Crystal; Space group; Functional; Result
monoclinic C5H5AgN2O4; C2/c, monoclinic; r2SCAN with spin–orbit coupling; "SOC-induced valence-band spin splitting 0.00 meV; spin-splitting coefficient αVB 0.00 eV Å; spin-splitting energy ΔE (CB) 0.00 meV; spin-splitting parameter α of the conduction band 0.00 eV Å"
monoclinic SnAlBrCl4; C2/m, monoclinic; r2SCAN with spin–orbit coupling; "SOC-induced valence-band spin splitting 0.00 meV; spin-splitting coefficient αVB 0.00 eV Å; spin-splitting energy ΔE (CB) 0.00 meV; spin-splitting parameter α of the conduction band 0.00 eV Å"
monoclinic AuBS2; C2/c, monoclinic; r2SCAN with spin–orbit coupling; "SOC-induced valence-band spin splitting 0.00 meV; spin-splitting coefficient αVB 0.00 eV Å; spin-splitting energy ΔE (CB) 0.00 meV; spin-splitting parameter α of the conduction band 0.00 eV Å"
monoclinic TaInSrO5; C2/c, monoclinic; r2SCAN with spin–orbit coupling; "SOC-induced valence-band spin splitting 0.00 meV; spin-splitting coefficient αVB 0.00 eV Å; spin-splitting energy ΔE (CB) 0.00 meV; spin-splitting parameter α of the conduction band 0.00 eV Å"
Rb3Al2H9; P63/mmc; r2SCAN with spin–orbit coupling; "SOC-induced valence-band spin splitting 0.00 meV; spin-splitting coefficient αVB 0.00 eV Å; spin-splitting energy ΔE (CB) 0.00 meV; spin-splitting parameter α of the conduction band 0.00 eV Å"
CdSe6Br2; C2/m; r2SCAN with spin–orbit coupling; "SOC-induced valence-band spin splitting 0.00 meV; spin-splitting coefficient αVB 0.00 eV Å; spin-splitting energy ΔE (CB) 0.00 meV; spin-splitting parameter α of the conduction band 0.00 eV Å"
rhombohedral NaRbB2Cl8; R-3m, rhombohedral; r2SCAN with spin–orbit coupling; "SOC-induced valence-band spin splitting 0.00 meV; spin-splitting coefficient αVB 0.00 eV Å; spin-splitting energy ΔE (CB) 0.00 meV; spin-splitting parameter α of the conduction band 0.00 eV Å"
orthorhombic CuLaSrTeSe2; Cmcm, orthorhombic; r2SCAN with spin–orbit coupling; "SOC-induced valence-band spin splitting 0.00 meV; spin-splitting coefficient αVB 0.00 eV Å; spin-splitting energy ΔE (CB) 0.00 meV; spin-splitting parameter α of the conduction band 0.00 eV Å"
trigonal Cr2GaKO8; P-3, trigonal; r2SCAN with spin–orbit coupling; "SOC-induced valence-band spin splitting 0.00 meV; spin-splitting coefficient αVB 0.00 eV Å; spin-splitting energy ΔE (CB) 0.00 meV; spin-splitting parameter α of the conduction band 0.00 eV Å"
lanarkite-type MoPb2O5; -; r2SCAN with spin–orbit coupling; "SOC-induced valence-band spin splitting 0.00 meV; spin-splitting coefficient αVB 0.00 eV Å; spin-splitting energy ΔE (CB) 0.00 meV; spin-splitting parameter α of the conduction band 0.00 eV Å"
monoclinic Sn2Na6S7; C2/c, monoclinic; r2SCAN with spin–orbit coupling; "SOC-induced valence-band spin splitting 0.00 meV; spin-splitting coefficient αVB 0.00 eV Å; spin-splitting energy ΔE (CB) 0.00 meV; spin-splitting parameter α of the conduction band 0.00 eV Å"
monoclinic WLiRbO4; Cc, monoclinic; r2SCAN with spin–orbit coupling; "SOC-induced valence-band spin splitting 0.00 meV; spin-splitting energy ΔE (CB) 0.00 meV"